Computed values

When In5GaNP4As [R3] is calculated with PBEsol, the mixing enthalpy with respect to R3 In6NP4As and R3 Ga6NP4As is -13.52 meV per atom.